compound  case  functional  remark  segregation energy from an interstitial site in bulk Ru (negative if bound) [eV]
oxygen impurity at the CSL Σ7 (21-30)[0001] symmetric tilt boundary in close-packed hexagonal ruthenium  in the boundary plane on an Ru site, 1 solute per 0.61 nm²  r²SCAN  this method missed its lab check; the solute relaxes over 1 Å off that site  -1.64